Calculated properties

1. Sc3NS3 (Pnma): DD-r²SCANH excess of the least direct gap over the band gap by DD-r2SCANH 0.00 eV
2. intermetallic RuAl2 (I4/mmm): r²SCAN, with independent particles film's extinction coefficient k at 365 nm 2.76, film's refractive index n at 365 nm 4.14